Calculated properties

formula  space group  system  method  conduction band minimum below the vacuum level [eV]
KLiO  Cmce  (010) surface, 9.5 Å film  r²SCAN  1.8